First-principles data

Ga2ZnPdLa (100) (I-4m2), 4.3 Å film; HSE; workfunction 3.81 eV
NiScMg (P31m), Cu incorporated on the Ni sublattice (9-fold site), 1 in 9; r²SCAN; ΔE_sub 0.23 eV
Ni3Ta (P63/mmc), neutral Ta vacancy, 24-atom cell, Ni-rich; r2SCAN+rVV10; energy of formation 1.57 eV
CuRh8 (110) (I4/mmm), 5.6 Å film; BEEF-vdW; near-Fermi-level density of states (DOS, window half-width ≈ 0.2 eV) 1.442 states/eV per atom
Cd3MgTe4 (Pm-3m); r²SCAN; density 6.509 g/cc; average nearest-neighbour interatomic distance 3.030 angstrom; a-axis length 6.059 angstrom; mean bond length at the Cd site for 6-fold coordination 3.030 angstrom; mean bond length at the Mg site for 6-fold coordination 3.030 angstrom
AlSc7N8 (Pmmm), neutral Sc vacancy (site 2 of 4), 32-atom cell; DD-PBE0 (remark: doubtful); total spin moment ms of the cell 0.500 μB; largest atomic spin magnetic moment 0.101 μB
Zn2AgMg5 (Fmmm), Cu incorporated on the Zn sublattice, 1 in 8; r²SCAN; a-axis length 9.915 angstrom; b-axis lattice constant 9.951 angstrom; unit-cell parameter c 12.49 angstrom; ⟨d⟩ from the doped site to its 9 NNs 2.697 angstrom; change in average atomic volume -0.700 %
Bi2CaLi2Na2 (R-3m); HSE; calculated electronic band gap 0.89 eV